Formula, Theory, Remark, Result
KTaO3/K0.5Na0.5Ta0.25Sb0.75O3 on NdScO3(001), a dielectric-dependent hybrid with spin–orbit coupling, -, valence band offset Ev(KTaO3) − Ev(K0.5Na0.5Ta0.25Sb0.75O3) 0.256 eV; calculated band gap of KTaO3 3.72 eV; calculated band gap of K0.5Na0.5Ta0.25Sb0.75O3 3.15 eV
Fm-3m Pt(100) on Pnma CaSc2O4(100), r2SCAN+rVV10, -, shortest film–substrate distance 2.05 angstrom; interfacial dipole 2.54 eV
film of Li(100) on TbAs(100), r2SCAN+rVV10, -, work of interfacial separation 1.05 J/m²; shortest film–substrate distance 2.42 angstrom; work function difference (Li minus TbAs) -0.889 eV
"P63/mmc ZrNi3(0001) on I4/mmm MoSi2(001), fit 2", r2SCAN+rVV10, -, work of interfacial separation 4.19 J/m²; shortest film–substrate distance 2.21 angstrom; work function difference (ZrNi3 minus MoSi2) 0.0903 eV
Cmcm ScSi(111) on Fm-3m PbS(100), r2SCAN+rVV10, this method failed a lab check: work of separation, work of interfacial separation 1.03 J/m²
a-Al0.8B0.2O1.5–GaN interface, dielectric-dependent PBE0, a learned potential made the glass, calculated insulator band gap 7.68 eV
Rh(111) on a SiO2(0001) (quartz type) substrate, r2SCAN+rVV10, this method failed a lab check: a work of adhesion's change between two substrates, work of separation (WoS) 0.380 J/m²; interfacial work of adhesion (bounded above by 2γ of the metal) 0.381 J/m²; contact angle 149 °
Pmc21 AlInN2(010) [wurtzite (10-10)] on P4/nmm CaHCl(001), r2SCAN+rVV10 with HSE06 band edges, -, valence band offset Ev(AlInN2) − Ev(CaHCl) 1.37 eV; conduction band offset Ec(AlInN2) − Ec(CaHCl) -1.03 eV